amorphous InGaZnO4 of low density (4.75 g/cm³), In atom (with a share of the trapped electrons; neighbours O at 2.20, 2.22 and 2.22 Å; nearest metal In at 3.24 Å; 2.84 Å from the defect) at interstitial H (charge -1; as a hydroxyl; nearest metals Zn at 2.6 Å, In at 2.8 Å, In at 2.8 Å, Zn at 2.9 Å and Zn at 3.1 Å); HSE06 ΔSCF on r2SCAN geometries (remark: not checked against measurements; a learned potential made the glass; it may ionize in a larger cell; metals trap two of the electrons, and in HSE06 such forms are almost never as stable as charge +1; without the cell's charged background, about 0.2 eV higher per unit of positive charge); indium 3d core-level binding energy minus its mean value in the film without defects: -1.74 eV